At the rev-vdW-DF2 level, the reaction Ru(chd)(CO)3* → Ru(cyclo[CH2CHCHCHCHCH])(CO)3* + H* on Ru(10-11) (chd: 1,3-cyclohexadiene) (remark: this method puts whole depositions too far uphill) shows a reaction energy for separately adsorbed reactants and products of -0.51 eV.
According to r²SCAN+rVV10//rev-vdW-DF2, the decomposition of surface-bound CH₃C(CH₂)O to surface-bound CH₃C(CH)O and hydrogen adatom on Mo(110) (remark: not checked against measurements) has a reaction energy for separately adsorbed reactants and products of -0.52 eV.